| formula | space group | system | functional | volume [Å³/atom] |
|---|---|---|---|---|
| orthorhombic MgZn2O3 | Cmc21, orthorhombic | (001) in-plane biaxial strain of +1.5% | rigid-ion Morse (force field) | 11.8 |
| tetragonal K2CdSiSe4 | I-4, tetragonal | +0.5% axial strain in the [110] direction | PET-OMAD-S (machine-learned potential) | 29.2 |
| rhombohedral ordered Al0.8Ga0.2N | R3m, rhombohedral | - | PBEsol | 10.7 |
| tetragonal Sr2BiNbO6 | I4/m, tetragonal | at a pressure of 2.5 GPa | MACE-MPA-0 (machine-learned potential) | 15.1 |